hybrid DFT (HSE06) predicts that a potassium dopant on a zirconium site (KZr) in monoclinic ZrO2 has a displacement of the K atom from the lattice site (charge +1) of 0.72 Å.